Calculated properties

## Zn(0001) on HfSi(111) (FeB structure)
r2SCAN+rVV10 results
work of adhesion (at most twice the metal's surface energy): 1.02 J/m²

## tetragonal barium metatitanate (No. 99), oxygen self-interstitial, in the growth that favours it most
r2SCAN with HSE06 band edges results
remark: By its imaginary polar vibration the perfect crystal would distort at 0 K, and these numbers are for the undistorted form
formation energy with Fermi level at valence band top (charge +1): 2.04 eV
formation energy with Fermi level at valence band top (charge 0): 2.87 eV
formation energy with Fermi level at valence band top (charge -1): 5.96 eV
formation energy with Fermi level at valence band top (charge -2): 7.87 eV